DFT results

Task: estimate the AM05 result for orthorhombic Al3Ti2W [Cmmm].
Answer: formation energy -0.31 eV per atom

Task: estimate the GGA-PBEsol result for tetragonal Ag2AlGa5 [I4/mmm].
Answer: volume 17.1 Å³ per atom

Q: What does B3PW91 give for rhombohedral GaInS2 [R3m] (lattice fixed to that of ScInS2) (remark: doubtful: a control may not isolate what it is meant to, or may not be quite as described)?
A: The theoretical band gap is 0.98 eV.

In the lab, unstrained Si2Zr (Cmcm) shows a band gap of 0 eV (metallic, no gap).
Q: What does r²SCAN+rVV10 give for C49 Si2Zr ((001) in-plane biaxial strain of -3%)?
A: The theoretical band gap is 0.00 eV.

Q: What does G0W0+BSE give for orthorhombic NbO4Y [Cmmm]?
A: The binding energy of the lowest direct exciton is 0.865 eV and the refractive index at 589 nm with excitons is 2.255.

Q: What does HSE06 give for tetragonal BaGaOSr2 [P4/mmm]?
A: The bulk modulus is 38 GPa.

Q: What does HSE06 give for trigonal Hf3Pt2SSe9 [P3m1] (-0.5% [1-100] uniaxial strain)?
A: The theoretical smallest direct gap is 1.641 eV.

Q: What does LDA give for La2SeSPo [Cm]?
A: The energy of mixing from La2S2Po and La2Se2Po in the P-3m1 structure is 13.85 meV/atom.